Ni3HgCs4F12 [Cmmm] by PBE+U => lattice parameter a 8.710 Å, b lattice parameter 17.36 Å, unit-cell parameter c 4.363 Å
BiSr2AsO6 [I4/m], -3% biaxial strain in the (001) plane by PBE => out-of-plane strain ε_⊥ for the (001) orientation 2.279 %
ordered BaZr0.5Ti0.5O3 [P4/mmm], -1.5% biaxial strain in the (001) plane by rigid-ion Morse (force field) => strain energy per atom 6.809 meV per atom, ⟨σ_∥⟩ (tension positive) -5.420 GPa
NiPSe3 [R3], -1.5% biaxial strain in the (0001) plane by r²SCAN+rVV10 => effective mass of electrons 1.21 m0
AuAg2Bi [P-6m2] by PBEsol => minimum optical phonon frequency ω_min at the Γ point (imaginary modes negative) 31.39 cm-1
ReMo2WS8 [Imm2], +1.6% biaxial strain in the (010) plane by PBE+D3(BJ) (remark: doubtful) => average DOS within approximately ±0.4 eV of the Fermi level 0.257 states/eV per atom
NiO, sheet by PBE (remark: doubtful) => net magnetic moment μ 0.6 μ_B/atom
AlInO3 [R32], +2.25% uniaxial strain along [1-100] by LDA => volume 10 Å³ per atom
ordered SnS0.5Se0.5, two-dimensional (2D) nanosheet, +2.4% uniaxial strain along a shortest lattice vector, other dimensions held by HSE06@PBE => calculated minimum direct energy gap 1.349 eV
ordered Mg0.25Zn0.75O [P3m1], +1% biaxial strain in the (11-20) plane, other dimensions held by PBEsol => mean nearest-neighbor separation 1.986 Å, shortest Mg nearest-neighbour distance 1.975 Å, maximum first-shell Mg–neighbour separation r_max 2.000 Å
PdFe7 [Cmmm], +1% uniaxial strain along [100] by PBE => maximum first-shell Pd–neighbour separation r_max 3.014 Å, average strain perpendicular to the loading direction -0.390 %
ordered GeS0.25Se0.75 [Cc] by LDA (remark: doubtful: it includes the strain energy of another functional's geometry) => energy difference ΔE with respect to the Pm ordered configuration -0.455 meV per atom
SnCdCu2O4 [P4mm] by rVV10 (remark: doubtful) => net magnetic moment μ 0.0 μ_B/atom
Al2InP3 [Pmm2], -3.6% biaxial strain in the (010) plane, other dimensions held by HSE06@PBE => calculated minimum direct energy gap 1.881 eV
MnCdSSe [Cm] by PBEsol => lattice parameter a 6.996 Å, b lattice parameter 4.111 Å, unit-cell parameter c 6.713 Å, mass density 4.788 g/cm³, mean nearest-neighbor separation 2.422 Å, lattice parameter β (conventional cell) 90.77 degrees
mullite-type Al4Bi2O9, -2% biaxial strain in the (001) plane by PBE0@PBE => calculated band-gap energy 4.6 eV
ordered Ge0.375Si0.625 [Amm2], +1.5% biaxial strain in the (001) plane by GFN1-xTB (tight binding) (remark: without LO-TO splitting) => highest phonon wavenumber at q = 0 (without LO–TO splitting) 423 cm-1
NbScLi4N4 [P2/m] by PET-OMat-S (machine-learned potential) => modulus of rigidity (Hill average) 108.6 GPa, Young's modulus (Voigt–Reuss–Hill average) 251.6 GPa
ordered Ba0.5Ca0.5HfO3 [Pm], on the lattice of BaCaTi2O6 by LDA => calculated band-gap energy 3.6 eV
MnCo5O12 [C2/m] by PBE+D3(BJ) => mean distance d_avg of the 6 nearest atoms from the Mn site 1.904 Å
TlCr2 [I4/mmm], -1.5% biaxial strain in the (001) plane by PET-MAD-S 1.6 (machine-learned potential) => minimum optical phonon frequency ω_min at the Γ point (imaginary modes negative) 44.32 cm-1
ordered Ga0.5In0.5Sb [P3m1] by PET-OMat-S (machine-learned potential) => incompressibility 39 GPa
TiHf2S3Se3 [Cm], +0.75% biaxial strain in the (001) plane by PET-MAD-S 1.6+D3(BJ) (machine-learned potential) => strain energy per atom 1.082 meV per atom, ⟨σ_∥⟩ (tension positive) 1.058 GPa
Ge4S2SeTe [Pm] by rev-vdW-DF2 => directional harmonic mean hole mass ⟨1/m_h*⟩⁻¹ 0.647 m0